{"formula": "SrAgBiS3", "sg": "No. 11", "xc": "r2SCAN+rVV10", "computed least direct gap [eV]": 1.51, "computed band gap with spin-orbit coupling [eV]": 0.83}
{"formula": "WCrNiIr", "sg": "No. 47", "xc": "r²SCAN", "interband ε2 (0.5 eV)": 44, "interband ε2 (0.75 eV)": 38, "interband ε2 (1 eV)": 41, "interband ε2 (1.25 eV)": 41, "interband ε2 (1.5 eV)": 45, "interband ε2 (2 eV)": 42}
{"formula": "BaSr2OsO6(O2)", "sg": "No. 10", "xc": "r²SCAN", "hole mass (at 16° from [10−1]) [m_e]": 3.6, "hole mass (at 11° from [101]) [m_e]": 4.7, "hole mass (along b) [m_e]": 8.0}
{"formula": "Cs2YbIBrCl2", "sg": "No. 107", "xc": "r2SCAN+rVV10", "electron effective mass [m_e]": 0.36}
{"formula": "tungsten (W)", "xc": "r²SCAN", "interband ε2 (0.5 eV)": 16, "interband ε2 (0.75 eV)": 27, "interband ε2 (1 eV)": 20, "interband ε2 (1.25 eV)": 16, "interband ε2 (1.5 eV)": 18, "interband ε2 (2 eV)": 25}
{"formula": "lithium manganese phosphate (LiMnPO4)", "sg": "No. 63", "xc": "r2SCAN+U", "mean spins with what they induce (Mn) [μB]": 5}
{"formula": "NiCuSn2", "sg": "P-3m1", "xc": "r²SCAN", "reflectance (450 nm) [%]": 63, "reflectance (550 nm) [%]": 63, "reflectance (633 nm) [%]": 60, "reflectance (650 nm) [%]": 61}
{"formula": "Y8As3Se5", "sg": "No. 166", "xc": "r²SCAN", "resistivity times mean free path along worst axis [×10⁻¹⁶ Ω m²]": 21.6}
{"formula": "C19H13N", "sg": "No. 15", "xc": "r2SCAN+rVV10", "electrons per atom (filled shells, C 2p)": 2.8, "band centre from the valence band top (filled shells, C 2p) [eV]": -5.21, "electrons per atom (filled shells, H 1s)": 0.7, "band centre from the valence band top (filled shells, H 1s) [eV]": -6.31, "electrons per atom (filled shells, N 2p)": 3.6, "band centre from the valence band top (filled shells, N 2p) [eV]": -4.11}
{"formula": "BaZn(CO3)2", "sg": "No. 148", "xc": "r2SCAN+SOC", "valence spin splitting [meV]": 0.00, "valence spin splitting coefficient α [eV Å]": 0.00, "conduction spin splitting [meV]": 0.00, "conduction spin splitting coefficient α [eV Å]": 0.00}
{"formula": "SrAg2Sn2", "sg": "No. 129", "xc": "r²SCAN", "nearest neighbours (Ag–Sn) [Å]": 2.70, "nearest neighbours (Sr–Sn) [Å]": 3.55}
{"formula": "Lu(CH3ON)2(HCO2)3", "sg": "No. 5", "xc": "r²SCAN", "electrons per atom (filled shells, Lu 4f)": 14, "band centre from the valence band top (filled shells, Lu 4f) [eV]": -1.86, "electrons per atom (filled shells, C 2p)": 2.0, "band centre from the valence band top (filled shells, C 2p) [eV]": -5.70, "electrons per atom (filled shells, O 2p)": 4.7, "band centre from the valence band top (filled shells, O 2p) [eV]": -2.86}
{"formula": "SrMgAu", "sg": "No. 189", "xc": "r²SCAN", "plasma frequency [eV]": 3.68, "rms Fermi velocity [×10⁵ m/s]": 4.76, "resistivity times mean free path [×10⁻¹⁶ Ω m²]": 18.9, "lowest plasma frequency [eV]": 3.25, "highest plasma frequency [eV]": 4.40, "resistivity times mean free path along best axis [×10⁻¹⁶ Ω m²]": 15.2}
{"formula": "CaPd8Al4", "sg": "I4/mmm", "xc": "r²SCAN", "reflectance (450 nm) [%]": 53, "reflectance (550 nm) [%]": 54, "reflectance (633 nm) [%]": 61, "reflectance (650 nm) [%]": 63}
{"formula": "ThSe4Br6", "sg": "No. 2", "xc": "r2SCAN+rVV10", "mean Bader charge (Th) [e]": 2.45, "mean Bader charge (Se) [e]": 0.28, "mean Bader charge (Br) [e]": -0.59}
{"formula": "Ba2Pd3CuSn4", "sg": "No. 115", "xc": "r²SCAN", "plasma frequency [eV]": 4.25, "rms Fermi velocity [×10⁵ m/s]": 5.70, "resistivity times mean free path [×10⁻¹⁶ Ω m²]": 16.7, "lowest plasma frequency [eV]": 2.96, "highest plasma frequency [eV]": 4.76, "resistivity times mean free path along best axis [×10⁻¹⁶ Ω m²]": 13.1}
{"formula": "Cs2RhU3O12", "sg": "No. 166", "xc": "r²SCAN", "energy above hull [meV/atom]": 34, "cohesive energy [eV/atom]": 5.89, "density [g/cm³]": 6.58, "formation energy with spin-orbit coupling [eV/atom]": -2.758}
{"formula": "Fe2RhPd", "sg": "No. 123", "xc": "r²SCAN", "elastic constant (C11) [GPa]": 307, "elastic constant (C12) [GPa]": 97.9, "elastic constant (C13) [GPa]": 160, "elastic constant (C33) [GPa]": 248, "elastic constant (C44) [GPa]": 87.3, "elastic constant (C66) [GPa]": 54.9}
{"formula": "SrAgAl", "sg": "No. 14", "xc": "r²SCAN", "states at the Fermi level per eV per atom of its element (Sr 4d)": 0.45, "states at the Fermi level per eV per atom of its element (Ag 4d)": 0.055, "states at the Fermi level per eV per atom of its element (Al 3p)": 0.62}
{"formula": "Rb3Os2Br9", "sg": "P63/mmc", "xc": "r2SCAN+rVV10", "hole mass (in the ab plane) [m_e]": 4.7, "hole mass (along c) [m_e]": 2.8}
{"formula": "Tb2ZnMnO6", "sg": "No. 14", "xc": "r2SCAN+U", "quadrupole coupling size (Mn) [MHz]": 10.8, "highest NQR line (Mn) [MHz]": 3.19}
{"formula": "RbNbNiS3", "sg": "P21/m", "xc": "r²SCAN", "field gradient Vzz (Rb) [×10²¹ V/m²]": -5.63, "field gradient's asymmetry (Rb)": 0.54, "quadrupole coupling size (Rb) [MHz]": 18.2, "highest NQR line (Rb) [MHz]": 9.51, "field gradient Vzz (Ni) [×10²¹ V/m²]": 2.22, "field gradient's asymmetry (Ni)": 0.53}
{"formula": "Ag2NiTi2Se6", "sg": "No. 162", "xc": "HSE", "computed band gap [eV]": 0.71}
{"formula": "SrIr3Zn2", "sg": "No. 191", "xc": "r²SCAN", "reflectance (450 nm) [%]": 64, "reflectance (550 nm) [%]": 71, "reflectance (633 nm) [%]": 69, "reflectance (650 nm) [%]": 68}